DFT results

ωB97X-D3(BJ) predicts that gaseous Zr(MeCp)2(OMe)⁺ (singlet, cation of: methoxobis(methylcyclopentadienyl)zirconium) has a shortest Zr-C distance (center to ligand) of 2.460 Å, a longest Zr-C distance (center to ligand) of 2.491 Å, a Zr-O distance of 1.899 Å, a MeCp-Zr-MeCp angle of 134 degrees and a MeCp-Zr-O angle of 113 degrees.
ωB97X-D3(BJ) predicts that gaseous ZrCpH⁺ (doublet, cation of: (cyclopentadienyl)hydridozirconium) has a shortest Zr-C distance (center to ligand) of 2.376 Å, a longest Zr-C distance (center to ligand) of 2.438 Å, a Zr-H distance (center to ligand) of 1.817 Å and a Cp-Zr-H angle of 101 degrees.
ωB97X-D3(BJ) gives gaseous ZrCp(NMe2) (name: (cyclopentadienyl)(dimethylamido)zirconium) a shortest Zr-C distance (center to ligand) of 2.405 Å, a longest Zr-C distance (center to ligand) of 2.578 Å, a Zr-N distance of 2.049 Å and a Cp-Zr-N angle of 154 degrees.
ωB97X-D3(BJ) predicts that gaseous ZrCpF3 (name: (cyclopentadienyl)trifluorozirconium) has a shortest Zr-C distance (center to ligand) of 2.499 Å, a longest Zr-C distance (center to ligand) of 2.507 Å, a Zr-F distance (center to ligand) of 1.918 Å, a Cp-Zr-F angle of 113 degrees and a F-Zr-F angle of 106 degrees.
PBE0-D3(BJ) predicts that gaseous ZrCp(OiPr)3 has a shortest Zr-C distance (centre to ligand) of 2.535 Å, a longest Zr-C distance (centre to ligand) of 2.552 Å, a Zr-O distance (centre to ligand) of 1.932 Å, an intrinsic atomic orbital charge on the central Zr of 1.51 e and a Bader charge on the central Zr of 2.51 e.
ωB97X-D3(BJ) gives gaseous Zr(MeCp)Me(OMe)⁺ (singlet, cation of: methoxo(methyl)(methylcyclopentadienyl)zirconium) a shortest Zr-C distance (center to ligand) of 2.181 Å, a longest Zr-C distance (center to ligand) of 2.488 Å, a Zr-O distance of 1.873 Å, a C-Zr-MeCp angle of 109 degrees, a C-Zr-O angle of 104 degrees and a MeCp-Zr-O angle of 119 degrees.
PBE0-D3(BJ) gives gaseous Zr(MeCp)(OtBu)3 a shortest Zr-C distance (centre to ligand) of 2.549 Å, a longest Zr-C distance (centre to ligand) of 2.579 Å, a shortest Zr-O distance (centre to ligand) of 1.925 Å, a longest Zr-O distance (centre to ligand) of 1.937 Å, an intrinsic atomic orbital charge on the central Zr of 1.51 e and a Bader charge on the central Zr of 2.51 e.
ωB97X-D3(BJ) gives gaseous Zr(MeCp)Me(OMe) (name: methoxo(methyl)(methylcyclopentadienyl)zirconium) a shortest Zr-C distance (center to ligand) of 2.261 Å, a longest Zr-C distance (center to ligand) of 2.552 Å, a Zr-O distance of 1.932 Å, a C-Zr-MeCp angle of 112 degrees, a C-Zr-O angle of 113 degrees and a MeCp-Zr-O angle of 135 degrees.
ωB97X-D3(BJ) gives gaseous Zr(MeCp)⁻ (triplet, anion of: (methylcyclopentadienyl)zirconium) a shortest Zr-C distance (center to ligand) of 2.438 Å and a longest Zr-C distance (center to ligand) of 2.444 Å.
ωB97X-D3(BJ) gives gaseous ZrCp(NH2)2 (name: diamido(cyclopentadienyl)zirconium) a shortest Zr-C distance (center to ligand) of 2.470 Å, a longest Zr-C distance (center to ligand) of 2.540 Å, a Zr-N distance (center to ligand) of 2.065 Å, a smallest Cp-Zr-N angle of 116 degrees, a largest Cp-Zr-N angle of 126 degrees and a N-Zr-N angle of 117 degrees.
ωB97X-D3(BJ) predicts that gaseous ZrCp(NH2)⁺ (doublet, cation of: amido(cyclopentadienyl)zirconium) has a shortest Zr-C distance (center to ligand) of 2.367 Å, a longest Zr-C distance (center to ligand) of 2.533 Å, a Zr-N distance of 2.019 Å and a Cp-Zr-N angle of 154 degrees.
PBE0-D3(BJ) gives gaseous Zr(MeCp)(NH2)3 a shortest Zr-C distance (centre to ligand) of 2.488 Å, a longest Zr-C distance (centre to ligand) of 2.599 Å, a Zr-N distance (centre to ligand) of 2.056 Å, an intrinsic atomic orbital charge on the central Zr of 1.43 e and a Bader charge on the central Zr of 2.38 e.
PBE0-D3(BJ) predicts that gaseous [Zr(iPr)4]2 has a shortest Zr-C distance (centre to ligand) of 2.233 Å, a longest Zr-C distance (centre to ligand) of 2.248 Å, an intrinsic atomic orbital charge on the central Zr of 1.40 e, a Bader charge on the central Zr of 2.14 e and a distance between the two central atoms of 4.970 Å.
ωB97X-D3(BJ) predicts that gaseous ZrCp(NMe2)⁻ (quartet, anion of: (cyclopentadienyl)(dimethylamido)zirconium) (remark: a ground state's spin is unsure) has a shortest Zr-C distance (center to ligand) of 2.423 Å, a longest Zr-C distance (center to ligand) of 2.542 Å, a Zr-N distance of 2.129 Å and a Cp-Zr-N angle of 144 degrees.